Calculated properties

* magnesium titanium tungsten nitride Mg3TiWN5 [Cm, no. 8]: r2SCAN formation enthalpy -1.2 eV/atom
* K2Na2Sr2Hg2BiSbAs2 [Pm, no. 6]: HSE06 with spin-orbit coupling difference between the minimum direct gap and the fundamental gap (HSE06+SOC) 0.00 eV
* TiPtSi [F-43m], temperature: 900, bands: hse06, carriers: holes, doping: 19: r2SCAN's bands fitted to HSE06's (with spin-orbit coupling) E_CBM − E_VBM of the bands used (HSE06+SOC) 1.56 eV
* TlCuSe4 [P21/c]: r2SCAN+rVV10 r2SCAN phonon thermal conductivity in the a direction at 300 K from Boltzmann transport theory 0.29 W m-1 K-1, b-axis lattice thermal conductivity at 300 K from the Boltzmann transport equation with r2SCAN 0.54 W m-1 K-1, c-axis lattice thermal conductivity at 300 K from the Boltzmann transport equation with r2SCAN 0.26 W m-1 K-1, phonon mean free path at which the normalized cumulative κ_L reaches 0.5 (BTE with r2SCAN, T = 300 K) 6.3 nm, κ_L (avg., isotopically pure, 300 K, r2SCAN-BTE) 0.37 W m-1 K-1, relative weight of four-phonon processes in the scattering of heat-conducting phonons at 300 K (r2SCAN Boltzmann transport) 21.0 %
* Er2Mo2O7 [P1]: r2SCAN+U (remark: 4f levels left out) calculated electronic band gap 1.4 eV
* nickel iron sulfide Ni2FeS3 [Pmmn, no. 59]: r2SCAN formation enthalpy -0.4 eV/atom
* BaPdP2O7 [Pnma, no. 62]: r2SCAN+rVV10 formation enthalpy -2.4 eV/atom
* K2NaAgAl4S8 [P21/c, no. 14]: r2SCAN+rVV10 calculated density 2.64 g/cm3, energy above the lowest-energy combination of other phases 26 meV per atom, crystal binding energy relative to isolated atoms 4.18 eV/atom
* CdSiAs2 [I-42d, no. 122], temperature: 300, grain: 50: Boltzmann equation in PET-MAD, on a structure that the potential relaxed and DFT didn't MLIP-BTE ⟨κ_lat⟩ at 300 K 8.54 W m-1 K-1, phonon thermal conductivity in the direction of highest conductivity at 300 K from Boltzmann transport calculations with an ML potential 8.72 W m-1 K-1, phonon thermal conductivity κ_ph in the direction where it is lowest, from the Boltzmann equation with an ML potential at 300 K 8.17 W m-1 K-1, ratio of largest to smallest principal lattice thermal conductivity at 300 K from the phonon Boltzmann equation with a machine-learnt potential 1.07, average lattice thermal conductivity without isotope scattering at 300 K from the Boltzmann transport equation with a machine-learned interatomic potential 8.67 W m-1 K-1, phonon ⟨Γ/ω⟩ at 300 K (MLIP, BTE) 0.90 %
* bixbyite-type Zr2ON2 [Ibca, no. 73]: r2SCAN with the gap of HSE06, with independent particles film extinction coefficient at 193 nm 1.53, n (film, λ = 193 nm) 2.58
* PtSbP [P213]: r2SCANh net magnetic moment μ 0.0 μB per atom
* Ge2SiSe3 [P21/m, no. 11]: r2SCAN+rVV10 calculated density 4.43 g/cm3, energy above the lowest-energy combination of other phases 86 meV per atom, crystal binding energy relative to isolated atoms 3.75 eV/atom, Fermi-level density of states 0.04 per eV per atom